First-principles data

| formula | system | method | remark | ⁷¹Ga C_Q [MHz] |
|---|---|---|---|---|
| amorphous In-Ga-O with In:Ga = 1:5 | Ga atom (bonded to 4 O; to 5 O without the defect; 3.75 Å from the defect) at interstitial H (charge -1; as a hydroxyl; nearest metals Ga at 2.2 Å, Ga at 2.3 Å, In at 2.7 Å, Ga at 3.3 Å and Ga at 3.6 Å) | LAK on r2SCAN geometries | such values missed their lab check; a learned potential made the glass; the structure isn't a minimum in HSE06; it may ionize in a larger cell; metals trap two of the electrons, and in HSE06 such forms are almost never as stable as charge +1 | 19.5 |